DFT results

At the DFT-PBEsol level, the band of the symmetric C-H stretch of CH2 bonded to two C (mixed with the symmetric C-H stretch of CH3 bonded to C; one mode per cell) at the reacting site before the step O-H* + O-Si(nPr)Cl2* → (O)2Si(nPr)Cl* + HCl (earlier: Si(nPr)Cl3 binds at O-H and loses Cl as HCl) on amorphous SiO2 surface with 4.1 OH groups per nm² (cell area 1.5 nm²) (remark: not checked against measurements; one small patch, and a learned potential made the glass; rough, from few k-points) shows an infrared intensity (per cell, summed over both in-plane directions) of 7.3 km/mol.